reconstructed fluorinated β-Ga<sub>2</sub>O<sub>3</sub>(010) with terminal and bridging F after adsorption of 4.4 HF/nm², removal of one surface atom as H2O(g), 1.37 nm² slab cell; rev-vdW-DF2//r2SCAN+rVV10 (remark: not checked against measurements; a rebuilt layer, which a real surface needn't reach; an upper bound); minimum removal energy over the sites sampled, any ligands coming from the surface: 1.59 eV
H-terminated Si(100)-(2×1), one H per dimer atom, after substituting F for 6.8 H per nm², removal of one surface atom as SiF4(g), 1.18 nm² slab cell; r2SCAN+rVV10 (remark: not checked against measurements; an upper bound); minimum removal energy over the sites sampled, any ligands coming from the surface: 4.25 eV